Simulation summary

VWP (Pnma, orthorhombic) by r2SCAN meta-GGA -> root mean square Fermi velocity 2.80 10⁵ m/s